{"formula": "LaYAgCu", "sg": "P4mm", "case": "(110) surface, 10.0 Å film", "xc": "r2SCAN+SOC", "electron work function [eV]": 3.0}